DFT results

r2SCAN+D4 run on Ac3BiTe6 (R-3c) finished: atomic volume = 36.3 Å³ per atom
r2SCAN+U run on triclinic MnMoO4F2 (P1) finished: largest atom-resolved magnetic moment = 2.46 Bohr magnetons, magnetization = 0.00 T, E(lowest non-FM order) − E(FM) = -7 meV per magnetic atom